Crystal	Space group	Functional	Result
K2ZrF6	P-31m	HSE06 hybrid DFT	K_0 30 GPa
HfZrCN	#51	OFR2	volume 12.1 A^3/atom